amorphous InGaZnO4 (cooled at 3 K/ps), O atom (bonded to 2 In and 1 Ga; 2.87 Å from the defect) at an O vacancy (charge +2; the missing O was bonded to 2 Ga and 2 Zn; nearest metals Ga at 2.1 Å, Zn at 2.2 Å, Zn at 2.3 Å, Ga at 2.3 Å and In at 3.4 Å); r2SCAN (remark: not checked against measurements; a learned potential made the glass; without the cell's charged background, about 0.2 eV higher per unit of positive charge; with the core hole its sign may differ); initial-state O 1s binding-energy shift (relative to its element's mean in the defect-free film) 0.10 eV; initial-state O 1s binding-energy shift (relative to the same atom without the defect) 0.18 eV